[r2SCAN meta-GGA] orthorhombic K2SO4 [Pnma, no. 62]: electron band mass = 0.52 m₀
[r2SCAN meta-GGA] monoclinic gadolinium lutetium sulfide GdLu3S6 [P2_1/m, no. 11]: electron band mass = 0.72 m₀
[r2SCAN meta-GGA] La2Hf2O7 [Cmc21]: electron band mass = 1.90 m₀
[r2SCAN meta-GGA] orthorhombic zinc titanium oxide Zn3Ti2O7 [Cmc2_1, no. 36]: electron band mass = 2.30 m₀